crystal & space group & theory & result \\
\hline
C10H15N9Zn & P-1, #2 & r2SCAN+rVV10 & effective mass mn* for electrons 11° away from the a axis 7.7 m0; electron effective mass me* at 16° to [1−10] 23 m0 \\
TlMnBr3 & Pnma, #62 & r2SCAN+U+rVV10 & electron effective mass me* along the b direction 0.36 m0; me*[100] 0.51 m0; me* along c 13 m0 \\
Ni2FeO2(BO3) ludwigite & - & r2SCAN+U & me* along c 0.79 m0 \\
Ca2AgScSe4 & P2/m, #10 & r2SCAN meta-GGA & electron effective mass me* along the b direction 0.36 m0; effective electron mass m*e (∥ [101]) 0.48 m0; effective electron mass m*e (∥ [10−1]) 36 m0 \\
AgGa(SeO4)2 & C2/m, #12 & r2SCAN meta-GGA & electron effective mass me* along the b direction 0.34 m0; effective mass mn* for electrons 3° away from the a axis 0.47 m0; me* at 3° from the ab-plane normal 0.52 m0 \\
Ca3Bi2 & P-3m1, #164 & r2SCAN+rVV10 & ab-plane effective electron mass 0.71 m0; me* along c 0.54 m0 \\
Pb2Cd(BO3)2 & C2/m, #12 & r2SCAN meta-GGA & effective mass of conduction electrons along a direction inclined 4° to the reciprocal lattice vector a* 0.40 m0; effective mass of electrons at an angle of 4° to the crystallographic c axis 0.61 m0; electron effective mass me* along the b direction 0.69 m0 \\
ordered Cd0.8Zn0.2Se & R3m, #160 & r2SCAN+rVV10 & ab-plane effective electron mass 0.11 m0; me* along c 0.11 m0 \\
TlU2O6 & Imma, #74 & r2SCAN+U & electron effective mass me* along the b direction 10 m0; me*[100] 36 m0 \\
GaTaVO6 & P42nm, #102 & r2SCAN+U & ab-plane effective electron mass 10 m0; me* along c 46 m0 \\
V2O3 & Pbca & r2SCAN+U & electron effective mass me* along the b direction 3.4 m0; me*[100] 8.2 m0 \\
Sr3Nd2UAs6 & C2/m, #12 & r2SCAN+rVV10 & electron effective mass me* along the b direction 14 m0; effective mass mn* for electrons 5° away from the a axis 16 m0; me* at 5° from the ab-plane normal 22 m0 \\